{"compound": "ordered Hf₀.₇₅Zr₀.₂₅O₂", "space_group": "P4̄m2, tetragonal", "method": "PBE", "formation energy [eV per atom]": -3.49}
{"compound": "FePtPdNi", "space_group": "Pmmm", "method": "SevenNet-0 (machine-learned potential)", "formation energy [eV per atom]": -0.11}